Mg4NbSbAs6 (Cm) by DFT-LDA (remark: doubtful: it includes the strain energy of another functional's geometry) → energy of mixing ΔE$_{mix}$ (reference states: Mg$_2$SbAs$_3$ and Mg$_2$NbAs$_3$, both in space group Cmc21) 55.74 meV/atom